Computed values

isolated neutral Fe–Lu atom pair, lowest electronic state identified / scalar-relativistic r²SCAN / highest occupied orbital energy (1.3 Å apart): -3.16 eV / highest occupied orbital energy (1.4 Å apart): -3.36 eV / highest occupied orbital energy (1.5 Å apart): -3.61 eV / highest occupied orbital energy (1.6 Å apart): -3.21 eV / highest occupied orbital energy (1.8 Å apart): -3.59 eV / highest occupied orbital energy (2 Å apart): -3.04 eV
amorphous mixed oxide of indium, gallium and zinc in the atomic proportions 1:3:2, O atom (bonded to 1 In and 2 Zn; 2.91 Å from the defect) at interstitial H (charge -1; as H on metal; nearest metals Zn at 1.7 Å, Zn at 2.1 Å, Ga at 2.5 Å, In at 3.2 Å and Zn at 3.4 Å) / DFT (r2SCAN) (remark: not checked against measurements; a learned potential made the glass; usually not the lowest form at this charge; without the cell's charged background, about 0.2 eV higher per unit of positive charge; with the core hole its sign may differ) / initial-state O 1s binding-energy shift (relative to its element's mean in the defect-free film): -0.60 eV / initial-state O 1s binding-energy shift (relative to the same atom without the defect): -0.23 eV
a-SiO2 with an OH site density of 4.1 sites/nm², reaction O-H* + Hf(NMe2)4 → O-Hf(NMe2)3* + HNMe2 (Hf(NMe2)4 = tetrakis(dimethylamido)hafnium) at a full inhibitor layer of CF3COOH (bound by CF3COOH + OH* → C2O2F3* + H2O; 3.4 per nm²), less one molecule per cell,, 1.45 nm² supercell, gas pressure 10 Pa / transition-state theory on r²SCAN+rVV10 (remark: not checked against measurements; from a constrained structure, not a true saddle; one patch of a glass that a learned potential made; the slab has a lower form; with estimated vibrations) / log10 of the net rate per site in s⁻¹, ignoring competing reactions (150 °C): -1.4 / log10 of the net rate per site in s⁻¹, ignoring competing reactions (250 °C): -2.2 / log10 of the net rate per site in s⁻¹, ignoring competing reactions (350 °C): -2.7
boron nitride (space group F-43m, cubic), La_{B} defect, defect conc. 1E20/cm³, charge 0 / r²SCAN + T-matrix and Boltzmann transport (remark: this method missed its lab check) / reduction of the lattice thermal conductivity at 300 K: 70 % / added thermal resistivity at 300 K: 2.9 m K/kW
hexagonal wurtzite ZnO(0001) surface hydroxylated with 5.6 bridge-bonded OH per nm², reaction O-H* + Sn(OMe)4 → O-Sn(OMe)3* + MeOH (first ligand exchange), 1.08 nm² supercell / r²SCAN+rVV10 (remark: not checked against measurements; other bonds change too; the polar slab has an unscreened field) / adsorption energy before reaction (negative if bound): -3.35 eV
free film of body-centred tetragonal (P42/mnm) AlN, bare, from bulk and surface energies alone / r²SCAN+rVV10 (remark: this method missed its lab check) / thickness below which it is more stable than the wurtzite (P63mc) phase (at that phase's density): 2.5 nm
aqueous conversion of [Co(C3H4N2)(H2O)5]²⁺ (octahedral, quartet, ligand bound by 1 ring N, protonated at ring N) to [Co(C3H4N2)(H2O)4]²⁺ (trigonal bipyramidal, quartet, ligand bound by 1 ring N, protonated at ring N), balanced by liquid water; ligand, in any protonation state: pyrazole / r²SCAN-D4/SMD//B3LYP-D4 with no outer waters (remark: not checked against measurements) / standard Gibbs energy change at 25 °C: 27.0 kJ/mol
gas-phase dissociative electron attachment e⁻ + V(O)Me2 → V(O)Me⁻ + CH3 / ωB97M-V//ωB97X-D3(BJ) (remark: not checked against measurements) / thermochemical threshold energy at 0 K: 1.27 eV